At the r2SCAN+rVV10 level, a surface O atom (bonded to 2 Al, and to C of the adsorbate; 0.5 Å above the adsorbate-free surface's top heavy atom) beside reacted CF2 (split into CF (on Al and O) and F (on Al)) on bare α-Al2O3(0001) (coverage 0.73 per nm²) (remark: other products may be lower) shows a shortest O–Al bond length of 2.01 Å, a max. O-Al bond distance of 2.17 Å and an O–C bond length to the adsorbate of 1.29 Å.